Calculated properties

According to GGA-PBEsol, Li2In4Bi2SeS3 [C2] has an atomic volume of 27 Å^3/atom.

At the LDA level, molybdenum(IV) bromide (MoBr4) [C2/m, monoclinic] (remark: doubtful: the moment doesn't fit the electron count, so bands are partly filled on this k-mesh) shows a calculated E_gap (HOMO-LUMO) of 0.000 eV.

At the HSE level, the (110) surface of MnFe4Al3 [P4/mmm] (4.0 Å film) (remark: doubtful) shows a WF of 4.3 eV.

According to EAM (force field), FeCuPd8Pt [Cm, monoclinic] has a transverse acoustic velocity vT in polycrystalline form of 2.117 km/s and an elastic-constant Debye temperature TD of 293.1 K.

At the GGA-PBEsol level, Pb substituting for Al in SrScPd2Al [I-4m2, tetragonal] (1 out of 5) shows an average DOS within approximately ±0.4 eV of the Fermi level of 0.710 states/eV per atom.

According to GAM, Au substituting for Zn in Ca2Ag5Zn2 [P4/mmm, tetragonal] (1 out of 8) has an average DOS within approximately ±0.4 eV of the Fermi level of 0.396 states/eV per atom.

At the GGA-PBEsol level, the (11-20) face of Ti2CoNi2Si4 [P3m1, trigonal] (5.8 Å slab) shows a surface formation energy of 2.2 J/m².

At the GGA-PBEsol level, Sr2TeH2 [I4/mmm, tetragonal] shows a hole conductivity effective mass (directional harmonic mean) of 0.596 m_e, a Hill shear modulus of 24.02 GPa, a Young's modulus (Voigt–Reuss–Hill average) of 59.86 GPa, a c11 of 93.05 GPa and a c12 of 14.41 GPa.